| Formula | System | Method | Calculated band gap [eV] |
|---|---|---|---|
| SrCaMgP₂ | (110) surface slab, ~8 Å thick, indexed on the ordered crystal's axes, outermost Ca replaced by Ba | PBEsol | 0.77 |